DFT results

BaCo$_2$N$_2$ in I4/mcm, N-site O, 1 in 12 by HSE06 => DOS within ~0.4 eV of E$_F$ 0.204 states/eV per atom
Yb$_2$CN$_2$O$_2$ in P$\bar{3}$m1 by PBEsol => DOS within ~0.4 eV of E$_F$ 3.234 states/eV per atom
ZrIrAs in P-62m, (10-10) surface, 11.4 Å film by HSE06 => E$_{vac}$ − E$_F$ 3.62 eV
Pd$_6$InSb in I4/mmm by PET-OMAD-S (machine-learned potential) => ΔE$_f$ -0.31 eV per atom
NaBeP in P6$_3$/mmc by SOGGA => calculated band-gap energy 1.28 eV
Ga$_3$AlN$_4$ in R3m, neutral Ga vacancy defect (site 3 of 3), 32-atom cell by vdW-DF (remark: doubtful) => calculated widest gap in the density of states around E$_F$ 1.055 eV [observed: Al0.25Ga0.75N (alloy): optical gap = 4.2 eV (film, nanostructure, 10 K, approximate absorption edge, waveguide layer in GaN quantum dot heterostructure, photoluminescence excitation)]
CuAl5 in P-6m2, neutral Al vacancy (site 2 of 3), 24-atom cell by GAM => DOS within ~0.4 eV of E$_F$ 0.377 states/eV per atom
(010)-oriented K$_2$PbSSe surface in P2$_1$/m, 8.6 Å film by MVS => electron affinity 1.24 eV